First-principles data

DFT (PBEsol) run on orthorhombic V₂Ni₃Pd₃ intermetallic [Fmmm, no. 69] finished: net spin moment = 0.28 Bohr magnetons per atom
DFT (r2SCAN) run on cubic lanthanum nickel oxide (LaNi₇O₁₂) [Im-3, no. 204], 6 GPa finished: net spin moment = 0.35 Bohr magnetons per atom
r2SCAN+D3(BJ) run on trigonal W₂VSe₄Te₂ [P3m1, no. 156], (0001) in-plane biaxial strain of -3% finished: net spin moment = 0.11 Bohr magnetons per atom
DFT (LDA) run on Pd2Co3In2 [C2/m] finished: net spin moment = 0.61 Bohr magnetons per atom
HISS run on cubic trimanganese silicide [Pm-3n, no. 223], in the unit cell of Mo₃Si finished: net spin moment = 2.99 Bohr magnetons per atom
DFT (PBEsol) run on hexagonal chromium titanium tungsten nitride (Cr₂TiW₂N₅) [P-6m2, no. 187], P-6m2-type order, 10% pairs of dissimilar atoms finished: net spin moment = 0.09 Bohr magnetons per atom
DFT (PBEsol) run on MnZn6 [Cmmm] finished: net spin moment = 0.37 Bohr magnetons per atom
MGGAC run on monoclinic Fe₂Ir₄Au₃ intermetallic [C2/m, no. 12] finished: net spin moment = 1.00 Bohr magnetons per atom